Relaxed structures from a DFT study of Rh on Pt's site at the 1/2⟨110⟩ 60° dislocation in Pt (Fm-3m)

They can include metastable forms and reference structures, such as a clean host or a free molecule. Learned potentials proposed many of the starting structures, and made any amorphous part.

The defect in the dipole's cell (Pt629Rh), relaxed in PBEsol with the first 429 atoms held:
630
Lattice="42.2779 0 -0.6929 1.1936 27.1104 0.6847 0 0 8.3149" pbc="T T T"
Pt 24.826 0.915 -0.37
Pt 19.886 1.14 -0.294
Pt 26.504 3.087 -0.287
Pt 14.929 1.365 -0.198
Pt 28.166 5.28 -0.194
Pt 23.306 5.441 -0.23
Pt 25.012 7.633 -0.173
Pt 39.349 7.726 -0.17
Pt 31.406 2.979 -0.138
Pt 41.211 3.319 -0.053
Pt 33.006 5.25 -0.098
Pt 37.839 5.403 -0.083
Pt 29.799 7.508 -0.136
Pt 34.577 7.553 -0.115
Pt 26.667 9.852 -0.117
Pt 36.293 3.096 -0.031
Pt 23.578 12.271 -0.046
Pt 20.491 14.74 0.061
Pt 22.11 16.962 0.119
Pt 6.497 8.136 0.16
Pt 23.827 19.183 0.162
Pt 19.104 19.406 0.208
Pt 20.867 21.591 0.25
Pt 3.283 10.302 0.276
Pt 22.611 23.738 0.27
Pt 24.325 25.874 0.278
Pt 1.832 7.935 0.397
Pt 19.376 26.111 0.375
Pt 3.902 3.552 0.641
Pt 0.425 5.613 0.55
Pt 2.385 1.282 0.67
Pt 5.384 5.79 0.67
Pt 7.409 1.505 0.841
Pt 27.291 0.828 1.023
Pt 22.359 1.022 1.047
Pt 17.409 1.259 1.143
Pt 24.053 3.176 1.091
Pt 12.444 1.446 1.191
Pt 28.954 3.017 1.151
Pt 19.124 3.394 1.151
Pt 9.064 3.68 1.159
Pt 30.59 5.237 1.244
Pt 25.738 5.352 1.16
Pt 20.866 5.542 1.173
Pt 15.929 5.752 1.247
Pt 27.405 7.556 1.227
Pt 22.625 7.728 1.214
Pt 41.734 7.829 1.162
Pt 33.849 3.011 1.324
Pt 14.135 3.605 1.255
Pt 35.419 5.313 1.308
Pt 40.266 5.507 1.277
Pt 10.762 5.854 1.346
Pt 32.19 7.507 1.269
Pt 36.963 7.631 1.253
Pt 17.899 7.949 1.26
Pt 13.284 8.148 1.343
Pt 29.034 9.793 1.27
Pt 24.306 9.941 1.27
Pt 19.616 10.17 1.302
Pt 25.925 12.167 1.324
Pt 42.171 1.156 1.377
Pt 38.747 3.204 1.353
Pt 8.763 8.133 1.436
Pt 14.958 10.408 1.369
Pt 21.236 12.392 1.36
Pt 16.558 12.638 1.411
Pt 22.828 14.614 1.423
Pt 2.049 26.11 1.411
Pt 7.009 26.345 1.436
Pt 10.299 10.499 1.458
Pt 11.866 12.784 1.473
Pt 18.149 14.861 1.467
Pt 13.451 15.044 1.499
Pt 8.742 15.061 1.545
Pt 19.773 17.083 1.526
Pt 15.062 17.283 1.539
Pt 10.327 17.362 1.539
Pt 7.154 19.589 1.536
Pt 3.893 21.74 1.505
Pt 8.726 21.892 1.52
Pt 5.439 24.047 1.453
Pt 5.625 10.413 1.583
Pt 7.17 12.741 1.56
Pt 4.032 14.919 1.631
Pt 5.595 17.263 1.58
Pt 21.477 19.298 1.577
Pt 16.719 19.502 1.596
Pt 11.931 19.631 1.558
Pt 23.322 21.483 1.603
Pt 13.566 21.857 1.617
Pt 25.098 23.625 1.606
Pt 10.327 24.161 1.561
Pt 4.186 8.041 1.68
Pt 0.937 10.184 1.742
Pt 2.468 12.557 1.679
Pt 18.426 21.693 1.653
Pt 20.14 23.853 1.695
Pt 15.229 24.049 1.711
Pt 21.849 25.993 1.715
Pt 11.971 26.372 1.709
Pt 16.908 26.219 1.792
Pt 2.878 5.714 1.933
Pt 1.406 3.435 2.005
Pt 4.893 1.414 2.082
Pt 6.46 3.672 2.175
Pt 24.826 0.915 2.402
Pt 19.886 1.14 2.478
Pt 9.943 1.492 2.474
Pt 26.504 3.087 2.484
Pt 21.594 3.28 2.498
Pt 23.306 5.441 2.541
Pt 14.929 1.365 2.573
Pt 31.406 2.979 2.634
Pt 16.637 3.508 2.587
Pt 28.166 5.28 2.577
Pt 18.411 5.65 2.59
Pt 8.079 5.824 2.644
Pt 29.799 7.508 2.636
Pt 25.012 7.633 2.599
Pt 39.349 7.726 2.602
Pt 20.252 7.835 2.617
Pt 36.293 3.096 2.741
Pt 41.211 3.319 2.719
Pt 11.615 3.668 2.662
Pt 33.006 5.25 2.674
Pt 37.839 5.403 2.688
Pt 13.394 5.828 2.683
Pt 34.577 7.553 2.657
Pt 15.576 8.061 2.684
Pt 26.667 9.852 2.654
Pt 21.955 10.049 2.667
Pt 17.285 10.295 2.717
Pt 23.578 12.271 2.726
Pt 11.017 8.177 2.773
Pt 12.629 10.482 2.798
Pt 18.898 12.518 2.77
Pt 14.214 12.732 2.826
Pt 20.491 14.74 2.833
Pt 2.986 23.939 2.84
Pt 4.534 26.236 2.789
Pt 6.497 8.136 2.932
Pt 7.97 10.47 2.898
Pt 9.519 12.784 2.899
Pt 15.803 14.967 2.87
Pt 11.096 15.078 2.904
Pt 22.11 16.962 2.891
Pt 17.423 17.193 2.923
Pt 7.96 17.331 2.938
Pt 12.695 17.344 2.923
Pt 23.827 19.183 2.934
Pt 4.767 19.512 2.939
Pt 9.541 19.634 2.925
Pt 6.312 21.83 2.886
Pt 11.142 21.902 2.95
Pt 7.883 24.131 2.87
Pt 9.486 26.403 2.935
Pt 3.283 10.302 3.048
Pt 4.817 12.664 3.001
Pt 6.387 15.004 2.968
Pt 19.104 19.406 2.98
Pt 14.325 19.58 2.967
Pt 20.867 21.591 3.021
Pt 15.994 21.783 3.035
Pt 22.611 23.738 3.042
Pt 12.779 24.121 3.044
Pt 24.325 25.874 3.05
Pt 17.681 23.958 3.103
Pt 19.376 26.111 3.147
Pt 1.832 7.935 3.169
Pt 14.443 26.308 3.173
Pt 0.425 5.613 3.322
Pt 2.385 1.282 3.441
Pt 3.902 3.552 3.412
Pt 5.385 5.79 3.442
Pt 7.409 1.505 3.613
Pt 27.291 0.828 3.794
Pt 22.359 1.022 3.818
Pt 17.409 1.259 3.915
Pt 28.954 3.017 3.923
Pt 24.053 3.176 3.863
Pt 19.124 3.394 3.923
Pt 9.064 3.68 3.931
Pt 25.738 5.352 3.931
Pt 20.866 5.543 3.944
Pt 41.734 7.829 3.933
Pt 12.444 1.446 3.963
Pt 14.135 3.605 4.027
Pt 30.59 5.237 4.016
Pt 40.266 5.507 4.048
Pt 15.929 5.752 4.018
Pt 32.19 7.507 4.04
Pt 27.405 7.556 3.998
Pt 36.963 7.631 4.025
Pt 22.625 7.728 3.986
Pt 17.9 7.949 4.032
Pt 29.034 9.793 4.042
Pt 24.306 9.941 4.042
Pt 42.171 1.156 4.149
Pt 33.849 3.011 4.096
Pt 38.747 3.204 4.125
Pt 35.419 5.313 4.079
Pt 10.763 5.854 4.118
Pt 13.284 8.148 4.114
Pt 19.616 10.17 4.074
Pt 14.958 10.408 4.14
Pt 25.925 12.167 4.095
Pt 21.236 12.392 4.132
Pt 8.763 8.133 4.208
Pt 10.299 10.499 4.23
Pt 16.558 12.638 4.183
Pt 11.866 12.784 4.245
Pt 22.828 14.614 4.195
Pt 18.149 14.861 4.239
Pt 5.439 24.047 4.225
Pt 2.049 26.11 4.182
Pt 7.009 26.345 4.208
Pt 7.17 12.741 4.331
Pt 13.451 15.044 4.271
Pt 8.742 15.061 4.316
Pt 19.773 17.083 4.298
Pt 15.062 17.283 4.311
Pt 10.327 17.362 4.311
Pt 21.477 19.298 4.349
Pt 7.153 19.589 4.308
Pt 11.931 19.631 4.33
Pt 3.893 21.74 4.277
Pt 8.726 21.892 4.292
Pt 10.327 24.161 4.332
Pt 5.625 10.413 4.355
Pt 2.468 12.557 4.45
Pt 4.032 14.919 4.403
Pt 5.595 17.263 4.352
Pt 16.719 19.502 4.367
Pt 23.322 21.483 4.375
Pt 18.426 21.693 4.425
Pt 13.566 21.857 4.389
Pt 25.097 23.625 4.377
Pt 4.186 8.041 4.452
Pt 0.937 10.184 4.514
Pt 20.14 23.853 4.467
Pt 15.229 24.049 4.482
Pt 21.849 25.992 4.487
Pt 11.971 26.372 4.48
Pt 16.908 26.219 4.564
Pt 2.878 5.714 4.705
Pt 1.406 3.435 4.777
Pt 4.894 1.414 4.854
Pt 6.46 3.672 4.947
Pt 24.826 0.915 5.174
Pt 19.886 1.14 5.25
Pt 9.943 1.492 5.246
Pt 14.929 1.365 5.345
Pt 26.504 3.087 5.256
Pt 21.594 3.28 5.27
Pt 28.166 5.28 5.349
Pt 23.306 5.441 5.313
Pt 31.406 2.979 5.406
Pt 16.638 3.508 5.359
Pt 11.615 3.668 5.433
Pt 33.006 5.25 5.445
Pt 18.412 5.65 5.362
Pt 8.079 5.824 5.416
Pt 29.799 7.508 5.408
Pt 25.012 7.633 5.37
Pt 34.577 7.553 5.428
Pt 39.349 7.726 5.373
Pt 20.252 7.835 5.389
Pt 26.667 9.852 5.426
Pt 21.955 10.049 5.439
Pt 36.293 3.096 5.513
Pt 41.211 3.319 5.491
Pt 37.839 5.403 5.46
Pt 13.394 5.828 5.455
Pt 15.576 8.061 5.456
Pt 11.017 8.177 5.545
Pt 17.285 10.295 5.489
Pt 23.578 12.271 5.498
Pt 18.898 12.518 5.542
Pt 12.629 10.482 5.569
Pt 14.214 12.732 5.597
Pt 20.491 14.74 5.604
Pt 15.803 14.967 5.641
Pt 2.986 23.939 5.612
Pt 7.883 24.131 5.642
Pt 4.534 26.236 5.56
Pt 6.497 8.136 5.703
Pt 7.97 10.47 5.67
Pt 9.519 12.784 5.67
Pt 6.387 15.004 5.739
Pt 11.096 15.078 5.675
Pt 22.11 16.962 5.663
Pt 17.423 17.193 5.695
Pt 7.96 17.331 5.71
Pt 12.695 17.344 5.695
Pt 23.827 19.183 5.705
Pt 4.767 19.512 5.711
Pt 9.541 19.634 5.697
Pt 14.325 19.58 5.739
Pt 6.312 21.83 5.658
Pt 11.142 21.902 5.722
Pt 9.486 26.403 5.706
Pt 3.283 10.302 5.819
Pt 4.817 12.664 5.772
Pt 19.104 19.406 5.751
Pt 20.867 21.591 5.793
Pt 15.994 21.783 5.807
Pt 22.61 23.738 5.813
Pt 12.779 24.121 5.815
Pt 24.325 25.874 5.822
Pt 1.832 7.935 5.94
Pt 17.68 23.958 5.875
Pt 19.376 26.111 5.919
Pt 14.443 26.308 5.944
Pt 0.425 5.613 6.093
Pt 2.385 1.282 6.213
Pt 3.902 3.552 6.184
Pt 5.385 5.79 6.213
Pt 7.409 1.505 6.384
Pt 27.291 0.828 6.566
Pt 22.359 1.022 6.59
Pt 24.053 3.176 6.634
Pt 17.409 1.259 6.687
Pt 12.444 1.446 6.735
Pt 28.954 3.017 6.695
Pt 19.124 3.394 6.695
Pt 9.064 3.68 6.702
Pt 25.738 5.352 6.703
Pt 20.866 5.543 6.716
Pt 41.734 7.829 6.705
Pt 14.135 3.605 6.798
Pt 30.59 5.237 6.788
Pt 40.266 5.507 6.82
Pt 15.929 5.752 6.79
Pt 32.19 7.507 6.812
Pt 27.405 7.556 6.77
Pt 36.963 7.631 6.797
Pt 22.625 7.728 6.758
Pt 17.9 7.949 6.803
Pt 29.034 9.793 6.814
Pt 24.306 9.941 6.814
Pt 19.616 10.17 6.846
Pt 42.171 1.156 6.921
Pt 33.849 3.011 6.867
Pt 38.747 3.204 6.897
Pt 35.419 5.313 6.851
Pt 10.762 5.854 6.889
Pt 13.284 8.148 6.886
Pt 14.958 10.408 6.912
Pt 25.925 12.167 6.867
Pt 21.236 12.392 6.904
Pt 8.763 8.133 6.98
Pt 10.299 10.499 7.002
Pt 16.558 12.638 6.954
Pt 11.866 12.784 7.017
Pt 22.828 14.614 6.966
Pt 18.149 14.861 7.011
Pt 13.451 15.044 7.042
Pt 3.893 21.74 7.048
Pt 5.439 24.047 6.996
Pt 2.049 26.11 6.954
Pt 7.009 26.345 6.979
Pt 5.625 10.413 7.126
Pt 7.17 12.741 7.103
Pt 8.742 15.061 7.088
Pt 19.773 17.083 7.07
Pt 5.595 17.263 7.123
Pt 15.062 17.283 7.083
Pt 10.327 17.362 7.083
Pt 21.477 19.298 7.12
Pt 16.719 19.502 7.139
Pt 7.153 19.589 7.08
Pt 11.931 19.631 7.101
Pt 23.322 21.483 7.147
Pt 8.726 21.892 7.063
Pt 25.097 23.625 7.149
Pt 10.327 24.161 7.104
Pt 4.186 8.041 7.224
Pt 2.468 12.557 7.222
Pt 4.032 14.919 7.174
Pt 18.426 21.693 7.196
Pt 13.566 21.857 7.16
Pt 20.14 23.853 7.239
Pt 0.937 10.184 7.286
Pt 15.229 24.049 7.254
Pt 21.849 25.992 7.259
Pt 16.908 26.219 7.336
Pt 11.971 26.372 7.252
Pt 1.406 3.435 7.549
Pt 2.878 5.714 7.477
Pt 4.893 1.414 7.625
Pt 6.46 3.672 7.718
Pt 9.943 1.492 8.018
Pt 21.594 3.28 8.042
Pt 16.637 3.508 8.131
Pt 18.411 5.65 8.134
Pt 11.615 3.668 8.205
Pt 8.079 5.824 8.187
Pt 13.393 5.828 8.227
Pt 20.252 7.835 8.16
Pt 15.576 8.061 8.227
Pt 21.955 10.049 8.211
Pt 11.017 8.177 8.317
Pt 17.285 10.295 8.261
Pt 12.629 10.482 8.341
Pt 18.898 12.518 8.314
Pt 4.533 26.236 8.332
Pt 7.97 10.47 8.442
Pt 14.214 12.732 8.369
Pt 9.519 12.784 8.442
Pt 15.803 14.967 8.413
Pt 11.096 15.078 8.447
Pt 6.312 21.83 8.429
Pt 2.986 23.939 8.384
Pt 7.883 24.131 8.414
Pt 4.817 12.664 8.544
Pt 6.387 15.004 8.511
Pt 17.423 17.193 8.467
Pt 7.96 17.331 8.482
Pt 12.695 17.344 8.467
Pt 4.767 19.512 8.483
Pt 9.541 19.634 8.468
Pt 14.325 19.58 8.511
Pt 11.142 21.902 8.493
Pt 9.485 26.403 8.478
Pt 15.994 21.783 8.578
Pt 17.68 23.958 8.647
Pt 12.779 24.121 8.587
Pt 14.443 26.308 8.716
Pt 29.762 0.766 -0.284
Pt 40.859 10.075 -0.264
Pt 42.398 12.442 -0.335
Pt 39.258 14.591 -0.26
Pt 36.134 9.882 -0.16
Pt 37.695 12.231 -0.211
Pt 31.403 9.778 -0.118
Pt 28.277 12.093 -0.078
Pt 32.987 12.082 -0.125
Pt 29.861 14.354 -0.053
Pt 34.557 14.41 -0.142
Pt 34.724 0.797 -0.013
Pt 39.684 1.033 0.012
Pt 25.169 14.496 0.01
Pt 31.428 16.64 -0.04
Pt 32.977 18.999 -0.035
Pt 26.768 16.728 0.052
Pt 28.444 18.989 0.077
Pt 30.992 21.283 0.072
Pt 25.808 21.383 0.174
Pt 27.602 23.53 0.166
Pt 29.292 25.69 0.232
Pt 32.677 23.457 0.265
Pt 34.324 25.636 0.582
Pt 36.342 21.354 0.749
Pt 37.829 23.591 0.785
Pt 42.799 23.824 0.783
Pt 39.347 25.861 0.755
Pt 41.305 21.53 0.874
Pt 39.89 19.211 1.022
Pt 40.048 12.332 1.114
Pt 41.606 14.703 1.061
Pt 38.439 16.85 1.141
Pt 38.498 9.972 1.181
Pt 35.342 12.144 1.223
Pt 36.907 14.492 1.187
Pt 35.232 19.009 1.24
Pt 32.248 0.738 1.261
Pt 33.77 9.812 1.254
Pt 30.632 12.061 1.289
Pt 32.208 14.356 1.292
Pt 33.756 16.674 1.291
Pt 37.2 0.907 1.406
Pt 27.513 14.404 1.366
Pt 29.098 16.656 1.394
Pt 30.714 18.961 1.414
Pt 24.441 16.838 1.475
Pt 26.152 19.073 1.508
Pt 28.348 21.309 1.508
Pt 30.124 23.469 1.531
Pt 2.379 19.418 1.59
Pt 33.656 21.314 1.554
Pt 26.806 25.77 1.62
Pt 0.867 17.07 1.684
Pt 31.792 25.647 1.723
Pt 35.272 23.472 2.02
Pt 36.84 25.729 2.114
Pt 41.839 25.987 2.125
Pt 40.325 23.707 2.191
Pt 42.272 19.315 2.337
Pt 38.85 21.429 2.264
Pt 42.398 12.442 2.436
Pt 40.787 16.962 2.448
Pt 29.762 0.766 2.488
Pt 40.859 10.075 2.507
Pt 39.256 14.592 2.511
Pt 37.534 19.105 2.512
Pt 36.135 9.882 2.611
Pt 32.987 12.081 2.647
Pt 37.696 12.229 2.559
Pt 34.557 14.405 2.63
Pt 36.097 16.738 2.607
Pt 31.403 9.778 2.654
Pt 28.278 12.093 2.694
Pt 29.861 14.354 2.718
Pt 31.428 16.641 2.732
Pt 32.971 19.005 2.749
Pt 34.724 0.797 2.76
Pt 39.684 1.033 2.784
Pt 25.169 14.496 2.782
Pt 26.769 16.728 2.824
Pt 28.444 18.989 2.849
Pt 30.978 21.282 2.844
Pt 25.807 21.382 2.946
Pt 1.464 21.637 2.917
Pt 27.602 23.53 2.938
Pt 3.229 17.174 3.01
Pt 32.673 23.46 3.039
Pt 29.292 25.69 3.004
Pt 1.678 14.815 3.076
Pt 34.325 25.638 3.355
Pt 36.343 21.351 3.523
Pt 39.347 25.861 3.527
Pt 41.304 21.529 3.646
Pt 37.83 23.59 3.557
Pt 42.799 23.823 3.555
Pt 41.606 14.703 3.832
Pt 39.89 19.21 3.795
Pt 40.048 12.332 3.886
Pt 38.439 16.848 3.916
Pt 32.248 0.737 4.032
Pt 33.77 9.812 4.026
Pt 38.498 9.972 3.953
Pt 35.342 12.143 3.995
Pt 36.907 14.489 3.962
Pt 35.226 19.01 4.045
Pt 30.632 12.061 4.061
Pt 27.513 14.404 4.138
Pt 32.208 14.357 4.064
Pt 33.755 16.675 4.063
Pt 37.199 0.907 4.178
Pt 29.098 16.655 4.166
Pt 24.441 16.838 4.247
Pt 30.716 18.961 4.188
Pt 26.151 19.073 4.281
Pt 28.345 21.309 4.28
Pt 33.655 21.315 4.327
Pt 30.123 23.469 4.304
Pt 2.379 19.418 4.362
Pt 26.806 25.769 4.392
Pt 0.866 17.07 4.455
Pt 31.792 25.645 4.495
Pt 35.275 23.468 4.791
Pt 36.841 25.728 4.886
Pt 41.838 25.986 4.896
Pt 38.846 21.426 5.036
Pt 40.321 23.705 4.964
Pt 42.27 19.315 5.109
Pt 42.398 12.442 5.208
Pt 40.788 16.961 5.219
Pt 29.762 0.765 5.259
Pt 40.859 10.075 5.279
Pt 37.695 12.23 5.331
Pt 39.258 14.591 5.283
Pt 37.527 19.103 5.292
Pt 31.403 9.778 5.426
Pt 36.134 9.882 5.383
Pt 32.987 12.082 5.419
Pt 34.556 14.408 5.403
Pt 36.094 16.746 5.384
Pt 34.724 0.797 5.531
Pt 28.277 12.093 5.466
Pt 29.862 14.354 5.49
Pt 31.428 16.642 5.504
Pt 32.979 19.008 5.535
Pt 39.684 1.032 5.555
Pt 25.169 14.496 5.553
Pt 26.769 16.728 5.595
Pt 28.445 18.989 5.62
Pt 30.979 21.283 5.616
Pt 25.807 21.383 5.718
Pt 1.464 21.636 5.689
Pt 27.602 23.53 5.71
Pt 1.678 14.814 5.848
Pt 3.229 17.174 5.782
Pt 32.676 23.453 5.813
Pt 29.292 25.69 5.775
Pt 34.325 25.636 6.126
Pt 36.33 21.324 6.297
Pt 37.823 23.583 6.33
Pt 42.798 23.824 6.326
Pt 39.346 25.86 6.298
Pt 41.303 21.53 6.417
Pt 41.606 14.703 6.604
Pt 39.891 19.209 6.566
Pt 38.498 9.973 6.725
Pt 40.048 12.332 6.657
Pt 36.908 14.489 6.733
Pt 38.441 16.847 6.686
Pt 32.248 0.737 6.804
Pt 33.77 9.812 6.798
Pt 30.632 12.06 6.832
Pt 35.341 12.144 6.767
Pt 32.209 14.359 6.836
Pt 33.759 16.685 6.833
Rh 35.231 18.986 6.801
Pt 37.199 0.907 6.949
Pt 27.513 14.404 6.91
Pt 29.097 16.656 6.937
Pt 24.441 16.838 7.019
Pt 30.712 18.962 6.959
Pt 26.152 19.073 7.052
Pt 2.379 19.418 7.134
Pt 28.348 21.309 7.052
Pt 33.679 21.296 7.095
Pt 30.124 23.468 7.076
Pt 0.867 17.071 7.227
Pt 26.806 25.769 7.163
Pt 31.793 25.645 7.266
Pt 35.274 23.467 7.559
Pt 40.323 23.707 7.734
Pt 36.839 25.728 7.657
Pt 41.839 25.986 7.668
Pt 38.851 21.429 7.808
Pt 42.27 19.315 7.881
Pt 40.789 16.961 7.992
Pt 37.525 19.111 8.043
Pt 36.097 16.754 8.144
Pt 1.464 21.637 8.46
Pt 1.678 14.815 8.619
Pt 3.229 17.174 8.553
